DFT results

trigonal O18Pb2SnSr3Ti6 in P3m1 by r²SCAN, an upper bound -> E_nonpolar − E_polar 13.8 meV per atom, polarisation reversal barrier 13.8 meV per atom
cubic AlFeIrTi in F-43m by r²SCAN -> bulk modulus K 231 GPa
orthorhombic GeTe3Y in Cmc21, temperature: 900, bands: hse06, carriers: holes, doping: 19 by strained cells' stresses (r²SCAN+rVV10) -> AMSET input longitudinal modulus 40 GPa
tetragonal Ba4La2Zn in I4/mmm by r²SCAN -> mass density 4.33 g/cm^3, energy of cohesion 2.54 eV/atom, density of states at the Fermi level 0.61 per eV per atom
NaVW2S6 in P63/mcm by HSE -> theoretical band gap Eg 1.68 eV
orthorhombic B2CoFe5 in Pmmn by r²SCAN -> volume 9.9 Å3/atom
Li4MgZn12Al12 in I-43m by r²SCAN -> ΔEf -0.11 eV/atom
monoclinic BrHSi in P21/m by HSE -> theoretical min. direct gap 3.15 eV
rhombohedral germanium(II) selenide, (11-20) slab by r²SCAN+rVV10 -> surface energy per unit area 0.45 J/m2
tetragonal Be2GeN4Si in I-4 by r²SCAN+rVV10 -> shear elastic modulus 171 GPa, Young's modulus E 409 GPa
monoclinic Al2Mn3Si4 in C2 by r²SCAN -> ΔEf -0.22 eV/atom
orthorhombic zirconium titanate (ZrTiO4) in Pca21 by HSE -> volume 10.8 Å3/atom
AgSnSbSe3 in P3m1 by r²SCAN+rVV10 -> volume 24.7 Å3/atom
monoclinic Ge3Hf4O16Rb4 in Pc by r²SCANh -> static εr 8.5
Mn4Sb2S7 in P-1 by r²SCAN+rVV10 -> volume 19.7 Å3/atom
monoclinic GaKO7V2 in P21/c by Boltzmann equation in r²SCAN+U -> coherence fraction κC/κL at 300 K (r2SCAN+U, BTE) 24.27 %, lattice thermal conductivity anisotropy κ_max/κ_min at 300 K (r2SCAN+U, BTE) 1.29, lattice thermal conductivity along the least conductive direction at 300 K (BTE, r2SCAN+U) 2.26 W m⁻¹ K⁻¹, mean relative phonon linewidth at 300 K (BTE, r2SCAN+U) 2.55 %, κl,avg at T = 300 K from r²SCAN+U 2.58 W m⁻¹ K⁻¹